First-principles data

BeCdHgSe3 (11-20) surface in P3m1, trigonal, 8.1 Å film by hybrid DFT (HSE06) => ionization energy 6.23 eV